At the r2SCAN+rVV10//rev-vdW-DF2 level, SiH3 adsorbed on Si-terminated CoSi2(111) precovered with 0.7 iPr-dad per nm² (1.49 nm² cell, iPr-dad: 1,4-diisopropyl-1,4-diazabutadiene) (remark: the same calculation in rev-vdW-DF2 missed its lab check on clean surfaces; the clean surface's cell may differ in width) shows a change in adsorption energy from the clean surface (positive if weaker) of -0.12 eV.
According to rev-vdW-DF2, Ru(CH3C(CH)CHC(CH2)CH3) adsorbed on Ru(10-15) precovered with 13.3 O per nm² (1.35 nm² cell) (remark: this method missed its lab check on clean surfaces; the layer rearranges into a higher form than its reference, and a lower one may exist; the search may have missed a lower arrangement of the layer; it binds differently on the clean surface) has a change in adsorption energy from the clean surface (positive if weaker) of 3.04 eV.
At the optB88-vdW//rev-vdW-DF2 level, CH3OH adsorbed on Mo(110) precovered with 1.7 C6H6 per nm² (1.75 nm² cell) (remark: the same calculation in rev-vdW-DF2 missed its lab check on clean surfaces; the clean surface's cell may differ in width) shows a change in adsorption energy from the clean surface (positive if weaker) of 0.08 eV.
According to r2SCAN+rVV10//rev-vdW-DF2, NH$_2$NH coadsorbed with acac on Rh(211) (acac preadsorbed at 1.7 nm⁻²) (1.78 nm² cell, acac: acetylacetonate) (remark: the same calculation in rev-vdW-DF2 missed its lab check on clean surfaces; the clean surface was searched harder than the layer; the slab's lower magnetic state isn't used; the clean surface's cell may differ in width) has a change in adsorption energy from the clean surface (positive if weaker) of 0.18 eV.
According to r2SCAN+rVV10//rev-vdW-DF2, BH2 adsorbed on Ir(111) precovered with 3.1 acac per nm² (1.61 nm² cell, acac: acetylacetonate) (remark: the same calculation in rev-vdW-DF2 missed its lab check on clean surfaces; the layer rearranges into a lower form than its reference; an adsorbed state may be short-lived; the layer has a lower arrangement that the search missed; the search may have missed a lower arrangement of the layer; the clean surface's cell may differ in width) has a change in adsorption energy from the clean surface (positive if weaker) of 0.53 eV.
At the r2SCAN+rVV10//rev-vdW-DF2 level, the Al(CH$_3$)$_2$Cl adsorbate on the Al termination of RuAl(100) with an existing CH$_3$ adlayer (6.5 CH$_3$ nm⁻²) (surface cell area 1.07 nm²) (remark: the same calculation in rev-vdW-DF2 missed its lab check on clean surfaces; an adsorbed state may be short-lived; it binds differently on the clean surface) shows a change in adsorption energy from the clean surface (positive if weaker) of 1.38 eV.
At the optB88-vdW//rev-vdW-DF2 level, MoF$_5$ adsorbed on the Si-terminated Mo$_3$Si(110) surface precovered with 17.7 Si atoms/nm² (surface cell area 1.35 nm²) (remark: the same calculation in rev-vdW-DF2 missed its lab check on clean surfaces; the surface itself rearranges; an adsorbed state may be short-lived; the search may have missed a lower arrangement of the layer) shows a change in adsorption energy from the clean surface (positive if weaker) of 0.79 eV.
At the RPBE//rev-vdW-DF2 level, the SiCl$_4$ adsorbate on a tetragonal MoSi$_2$(112) slab with Si termination and a pre-existing Mo adlayer of 19.4 atoms nm⁻² (surface cell area 1.24 nm²) (remark: the same calculation in rev-vdW-DF2 missed its lab check on clean surfaces; an adsorbed state may be short-lived; it may split as it lands; it binds differently on the clean surface) shows a change in adsorption energy from the clean surface (positive if weaker) of -0.24 eV.
According to r2SCAN+rVV10//rev-vdW-DF2, Ni(CH2CHCH2)2 adsorbed on Ni/Si-terminated NiSi(111) precovered with 5.2 Cl per nm² (1.16 nm² cell) (remark: the same calculation in rev-vdW-DF2 missed its lab check on clean surfaces; the layer rearranges into a higher form than its reference, and a lower one may exist; the search may have missed a lower arrangement of the layer; it binds differently on the clean surface) has a change in adsorption energy from the clean surface (positive if weaker) of 1.61 eV.
At the optB88-vdW//rev-vdW-DF2 level, SiH$_3$CH$_3$ adsorbed on the Br-precovered Si-terminated C54-TiSi$_2$(111) surface (8.8 Br/nm²) (surface cell area 1.36 nm²) (remark: the same calculation in rev-vdW-DF2 missed its lab check on clean surfaces; the surface itself rearranges; an adsorbed state may be short-lived; the layer has a lower arrangement that the search missed; the search may have missed a lower arrangement of the layer; may include a further rebuilding of the surface; the layer is metastable; it binds differently on the clean surface) shows a change in adsorption energy from the clean surface (positive if weaker) of 0.06 eV.
According to r2SCAN+rVV10//rev-vdW-DF2, AlI3 adsorbed on Al-terminated θ-CuAl2(001) precovered with 8.2 Cl per nm² (1.46 nm² cell) (remark: the same calculation in rev-vdW-DF2 missed its lab check on clean surfaces; the surface itself rearranges; the layer rearranges into a higher form than its reference, and a lower one may exist; an adsorbed state may be short-lived; it binds differently on the clean surface) has a change in adsorption energy from the clean surface (positive if weaker) of 1.16 eV.
At the optB88-vdW//rev-vdW-DF2 level, TiI4 adsorbed on Al-terminated γ-TiAl(110) precovered with 17.5 Al per nm² (surface cell area 1.37 nm²) (remark: the same calculation in rev-vdW-DF2 missed its lab check on clean surfaces; an adsorbed state may be short-lived; it may split as it lands; it binds differently on the clean surface) shows a change in adsorption energy from the clean surface (positive if weaker) of -0.91 eV.
At the rev-vdW-DF2 level, AlH(CH3)2 adsorbed on Al-terminated Al3Ti(110) precovered with 6.4 I per nm² (1.4 nm² cell) (remark: this method missed its lab check on clean surfaces; the surface itself rearranges; the layer rearranges into a lower form than its reference; an adsorbed state may be short-lived; the layer has a lower arrangement that the search missed; it binds differently on the clean surface) shows a change in adsorption energy from the clean surface (positive if weaker) of 0.52 eV.
At the optB88-vdW//rev-vdW-DF2 level, SiH2I2 adsorbed on Ru/Si-terminated CsCl-type RuSi(110) precovered with 12.3 O per nm² (0.97 nm² cell) (remark: the same calculation in rev-vdW-DF2 missed its lab check on clean surfaces; the surface itself rearranges; the layer rearranges into a lower form than its reference; it may split as it lands; the search may have missed a lower arrangement of the layer; may include a further rebuilding of the surface; it binds differently on the clean surface) shows a change in adsorption energy from the clean surface (positive if weaker) of 0.95 eV.
According to rev-vdW-DF2, SiH$_4$/Si-terminated TaSi$_2$(10$\bar{1}$2) with an I precoverage of 6.5 nm⁻² (surface cell area 1.53 nm²) (remark: this method missed its lab check on clean surfaces; the surface itself rearranges; an adsorbed state may be short-lived; the search may have missed a lower arrangement of the layer; the clean surface was searched harder than the layer; it binds differently on the clean surface) has a change in adsorption energy from the clean surface (positive if weaker) of 0.60 eV.
According to RPBE//rev-vdW-DF2, Si$_3$H$_8$(ads) on (Co,Si)-terminated CoSi(100) with PF$_3$(ads) already present at 4.3 nm⁻² (surface cell area 1.17 nm²) (remark: the same calculation in rev-vdW-DF2 missed its lab check on clean surfaces; an adsorbate has partly split; an adsorbed state may be short-lived; it may split as it lands) has a change in adsorption energy from the clean surface (positive if weaker) of 2.17 eV.
At the rev-vdW-DF2 level, AlI$_3$ adsorbed on the mixed aluminum/nickel-terminated (110) face of NiAl already covered with 7.5 chlorine atoms per square nanometer (surface cell area 0.94 nm²) (remark: this method missed its lab check on clean surfaces; it may split as it lands; it binds differently on the clean surface) shows a change in adsorption energy from the clean surface (positive if weaker) of 0.86 eV.